With optB88-vdW, we obtain for MgGe2SnO5 (space group No. 156) a formation enthalpy of -1.5 eV atom⁻¹.
With PBE+D3(BJ), we obtain for W2Mo2Se7Te (space group No. 6) a formation enthalpy of -0.6 eV atom⁻¹.
With DFT-PBEsol, we obtain for Ni3Cu3Al2 (space group No. 25) a formation enthalpy of -0.3 eV atom⁻¹.
With DFT-r2SCAN, we obtain for ScAlGa2O6 (space group Cm) a formation enthalpy of -2.7 eV atom⁻¹.